Ga27As26N (P1), interstitial H by r²SCAN with HSE06 band edges → transition level above valence band (+1/0) 0.86 eV, transition level below conduction band (+1/0) 0.20 eV
Ti2NbBi (P4/mmm), (001) surface, ending in Ti over Nb and, on the other side, ending in Bi over Ti by DFT (r2SCAN) → mean surface energy 1.16 J/m², mean tensile surface stress averaged over directions 3.3 N/m
YCuTe2 (P3m1), Te vacancy (V_{Te}), on the 1b lattice site, (x, y, z) = (1/3, 2/3, 0.75) by r²SCAN+rVV10 with HSE06 band edges (remark: further charges may be stable) → zero phonon line (electron capture at charge +2) 0.73 eV, relaxation energy (electron capture at charge +2) 0.26 eV, mean phonon energy (electron capture at charge +2) 12 meV, lower bound on the Huang Rhys factor (electron capture at charge +2) 21.6, classical barrier to nonradiative capture (electron capture at charge +2) 0.21 eV, emission peak if radiative (electron capture at charge +2) 0.47 eV
Sr6PdP (C2/m) by r²SCAN+rVV10 → site moments (Pd) 0.04 μB